Computed values

Q: What does HSE06 give for GeTi2O6 [C222]?
A: The calculated smallest direct gap is 5.261 eV.

Task: estimate the PBEsol result for HfSnSi2O8 [Pm] (+3% biaxial strain in the (001) plane).
Answer: mean electron effective mass 0.39 electron masses

Q: What does r2SCAN give for tetragonal Sc2O2Te [I4/mmm, No. 139]?
A: The density is 5.076 g/cm³, the mean distance to the nearest neighbour is 2.339 Å, the lattice constant a is 3.720 Å, the lattice constant c is 11.79 Å and the mean distance from the Sc site to its 4 nearest neighbours is 2.102 Å.

Q: What does PBE0@PBE give for PbO [Pmn21] (+1.6% biaxial strain in the (010) plane, other dimensions held) (remark: doubtful: the step to a band edge, which was taken from another method's bands, may not hold here)?
A: The calculated band gap is 3.32 eV.
Experimentally, unstrained PbO (α-PbO litharge, tetragonal, P4/nmm) has a band gap of 1.92 eV.

Task: estimate the PBE result for Mg6CdZnO8 [C2/m] (+0.75% uniaxial strain along [100]).
Answer: mean electron effective mass 0.33 electron masses

Q: What does LAK give for tetragonal ThPd2Si2 [I4/mmm, No. 139] (ε_biax = +2.4% in the (001) plane, all other strains zero)?
A: The density of states within about 0.2 eV of the Fermi level is 0.423 states/eV per atom.

Q: What does WC give for hexagonal La2MoN2O2 [P-6m2, No. 187] (at a pressure of 3 GPa)?
A: The net magnetic moment is 0.13 μB per atom.

Q: What does PBEsol give for tetragonal FeCu3 [P4/mmm, No. 123] (+1.2% biaxial strain parallel to (001))?
A: The net magnetic moment is 0.00 μB per atom.

Q: What does PBEsol give for tetragonal Zr2Au [I4/mmm, No. 139] (remark: without LO-TO splitting)?
A: The highest zone-center phonon frequency is 213 cm⁻¹.

Task: estimate the PBE result for a freestanding sheet of VSnSe4 (+1% uniaxial strain along the shortest lattice vector).
Answer: density of states within about 0.2 eV of the Fermi level 0.479 states/eV per atom

Q: What does SevenNet-0 (machine-learned potential) give for B2 IrAl?
A: The volume is 13.8 Å³ per atom.

Q: What does rigid-ion Morse (force field) give for sillimanite (Al2SiO5) [Pnma] (+2% uniaxial strain along [001], other dimensions held)?
A: The energy relative to the unstrained cell is 3.753 meV/atom and the uniaxial stress, positive in tension is 5.936 GPa.